RPBE on r2SCAN geometries run on NiSi2 [Fm-3m], vacancy-mediated migration of Fe, Ni-site substitutional–vacancy pair, vacancy also on the Ni site (remark: the same calculation in r2SCAN missed its lab check) finished: Q at fixed vacancy concentration = 3.90 eV
optB86b-vdW on r2SCAN geometries run on Ta2C [P-3m1], vacancy-mediated migration of Cd, Ta-site substitutional–vacancy pair, vacancy also on the Ta site (remark: the same calculation in r2SCAN missed its lab check) finished: Q at fixed vacancy concentration = 2.70 eV
PBEsol on r2SCAN geometries run on NbN [P-6m2], vacancy-mediated migration of Sc, Nb-site substitutional–vacancy pair, vacancy also on the Nb site (remark: the same calculation in r2SCAN missed its lab check) finished: Q at fixed vacancy concentration = 2.67 eV
RPBE on r2SCAN geometries run on NiAl [Pm-3m], Re migration by the vacancy mechanism, on Al's site, paired with a vacancy of Al (remark: the same calculation in r2SCAN missed its lab check; an upper bound) finished: Q at fixed vacancy concentration = 1.61 eV
optB86b-vdW on r2SCAN geometries run on ZrC [Fm-3m], vacancy-mediated migration of Na, Zr-site substitutional–vacancy pair, vacancy also on the Zr site (remark: the same calculation in r2SCAN missed its lab check) finished: Q at fixed vacancy concentration = 2.67 eV
PBEsol on r2SCAN geometries run on Ti2CN [I41/amd], Cr migration by the vacancy mechanism, an ordered alloy, on Ti's site, paired with a vacancy of Ti (remark: the same calculation in r2SCAN missed its lab check) finished: Q at fixed vacancy concentration = 4.03 eV
r2SCAN run on ZrSi2 [Cmcm], vacancy-mediated migration of Ni, Si-site substitution with a V_Si partner, c < a < b setting (remark: this method missed its lab check) finished: Q at fixed vacancy concentration = 1.41 eV
RPBE on r2SCAN geometries run on VN [P-6m2], vacancy-mediated migration of Be, N-site substitutional–vacancy pair, vacancy also on the N site (remark: the same calculation in r2SCAN missed its lab check; a structure wasn't relaxed in its final electronic state) finished: Q at fixed vacancy concentration = 1.84 eV
PBEsol on r2SCAN geometries run on ScAl [Pm-3m], vacancy-mediated migration of Cu, Sc-site substitutional–vacancy pair, vacancy also on the Sc site (remark: the same calculation in r2SCAN missed its lab check; the whole cell distorts, so it may depend on the cell's size; may not be converged with the cell's size; an upper bound) finished: Q at fixed vacancy concentration = 1.60 eV
optB86b-vdW on r2SCAN geometries run on Nb4N3 [I4/mmm], Mn migration by the vacancy mechanism, on Nb's site, paired with a vacancy of Nb (remark: the same calculation in r2SCAN missed its lab check) finished: Q at fixed vacancy concentration = 3.11 eV
RPBE on r2SCAN geometries run on PtAl2 [Fm-3m], vacancy-mediated migration of Sc, Al-site substitutional–vacancy pair, vacancy also on the Al site (remark: the same calculation in r2SCAN missed its lab check) finished: Q at fixed vacancy concentration = 0.71 eV
optB86b-vdW on r2SCAN geometries run on HfB2 [P6/mmm], K migration by the vacancy mechanism, on Hf's site, paired with a vacancy of Hf (remark: the same calculation in r2SCAN missed its lab check; may not be converged with the cell's size) finished: Q at fixed vacancy concentration = 5.85 eV
r2SCAN run on NbSi2 [P6222], vacancy-mediated migration of Ti, Nb-site substitutional–vacancy pair, vacancy also on the Nb site (remark: this method missed its lab check; an upper bound) finished: Q at fixed vacancy concentration = 4.69 eV
optB86b-vdW on r2SCAN geometries run on NbB2 [P6/mmm], vacancy-mediated migration of Be, Nb-site substitutional–vacancy pair, vacancy also on the Nb site (remark: the same calculation in r2SCAN missed its lab check) finished: Q at fixed vacancy concentration = 4.73 eV
r2SCAN run on Ti2AlC [P63/mmc], vacancy-mediated migration of Hf, Al-site substitutional–vacancy pair, vacancy also on the Al site (remark: this method missed its lab check; an upper bound) finished: Q at fixed vacancy concentration = 1.03 eV
RPBE on r2SCAN geometries run on W2C [P-31m], vacancy-mediated migration of Ca, W-site substitutional–vacancy pair, vacancy also on the W site (remark: the same calculation in r2SCAN missed its lab check) finished: Q at fixed vacancy concentration = 2.92 eV
optB86b-vdW on r2SCAN geometries run on MoC [P-6m2], vacancy-mediated migration of Rh, Mo-site substitutional–vacancy pair, vacancy also on the Mo site (remark: the same calculation in r2SCAN missed its lab check) finished: Q at fixed vacancy concentration = 2.91 eV
PBEsol on r2SCAN geometries run on RhAl [Pm-3m], vacancy-mediated migration of W, Rh-site substitutional–vacancy pair, vacancy also on the Rh site (remark: the same calculation in r2SCAN missed its lab check) finished: Q at fixed vacancy concentration = 3.71 eV
RPBE on r2SCAN geometries run on OsAl [Pm-3m], vacancy-mediated migration of Mo, starting from Mo_Os + V_Os, lowest-energy pair with Mo moved to the Al site (remark: the same calculation in r2SCAN missed its lab check; an upper bound) finished: Q at fixed vacancy concentration = 2.53 eV
RPBE on r2SCAN geometries run on TiSi2 [Fddd], vacancy-mediated migration of Be, substitutional on the Si site, paired with V_Si, lattice parameters a < b < c (remark: the same calculation in r2SCAN missed its lab check) finished: Q at fixed vacancy concentration = 0.66 eV
optB86b-vdW on r2SCAN geometries run on Ti2N [P42/mnm], vacancy-mediated migration of La, Ti-site substitutional–vacancy pair, vacancy also on the Ti site (remark: the same calculation in r2SCAN missed its lab check) finished: Q at fixed vacancy concentration = 1.55 eV
RPBE on r2SCAN geometries run on Ni3Si [Pm-3m], Mg migration by the vacancy mechanism, on Ni's site, paired with a vacancy of Ni (remark: the same calculation in r2SCAN missed its lab check; an upper bound) finished: Q at fixed vacancy concentration = 0.78 eV
optB86b-vdW on r2SCAN geometries run on MoP [P-6m2], vacancy-mediated migration of Re, Mo-site substitutional–vacancy pair, vacancy also on the Mo site (remark: the same calculation in r2SCAN missed its lab check) finished: Q at fixed vacancy concentration = 3.83 eV
RPBE on r2SCAN geometries run on RuSi [Pm-3m], vacancy-mediated migration of Cd, Si-site substitutional–vacancy pair, vacancy also on the Si site (remark: the same calculation in r2SCAN missed its lab check; may not be converged with the cell's size) finished: Q at fixed vacancy concentration = 2.02 eV
optB86b-vdW on r2SCAN geometries run on Ni2Si [Pnma], vacancy-mediated migration of Hf, Ni-site species + V_Ni pair, cell setting with b < a < c (remark: the same calculation in r2SCAN missed its lab check) finished: Q at fixed vacancy concentration = 1.46 eV
optB86b-vdW on r2SCAN geometries run on Mo3Si [Pm-3n], vacancy-mediated migration of Ag, Mo-site substitutional–vacancy pair, vacancy also on the Mo site (remark: the same calculation in r2SCAN missed its lab check; an upper bound) finished: Q at fixed vacancy concentration = 1.75 eV
r2SCAN run on Pd2Si [P-62m], Ir migration by the vacancy mechanism, on Pd's site, paired with a vacancy of Pd (remark: this method missed its lab check) finished: Q at fixed vacancy concentration = 1.31 eV
PBEsol on r2SCAN geometries run on NbC [Fm-3m], Cr migration by the vacancy mechanism, on Nb's site, paired with a vacancy of Nb (remark: the same calculation in r2SCAN missed its lab check; the ideal crystal is unstable in this method) finished: Q at fixed vacancy concentration = 4.51 eV
optB86b-vdW on r2SCAN geometries run on ZrB2 [P6/mmm], vacancy-mediated migration of Ga, Zr-site substitutional–vacancy pair, vacancy also on the Zr site (remark: the same calculation in r2SCAN missed its lab check; may not be converged with the cell's size) finished: Q at fixed vacancy concentration = 4.29 eV
r2SCAN run on MoN [Pnma], vacancy-mediated migration of Sc, replacing molybdenum, paired with a molybdenum vacancy, with b < c < a (remark: this method missed its lab check; the perfect host can distort, which makes this less sure; a structure wasn't relaxed in its final electronic state) finished: Q at fixed vacancy concentration = 2.52 eV
RPBE on r2SCAN geometries run on AuAl2 [Fm-3m], vacancy-mediated migration of Rh, Al-site substitutional–vacancy pair, vacancy also on the Al site (remark: the same calculation in r2SCAN missed its lab check) finished: Q at fixed vacancy concentration = 0.65 eV
RPBE on r2SCAN geometries run on TiN [Fm-3m], Sb migration by the vacancy mechanism, on N's site, paired with a vacancy of N (remark: the same calculation in r2SCAN missed its lab check) finished: Q at fixed vacancy concentration = 2.48 eV